Simulation summary

r²SCAN+rVV10 with HSE06 band edges run on galena (PbS) (Fm-3m), Ca on Pb's site, with the pure elements as reservoirs (remark: not checked against measurements) finished: midgap formation energy = -3.50 eV, favoured charge state with the Fermi energy at the middle of the band gap = 0.00 e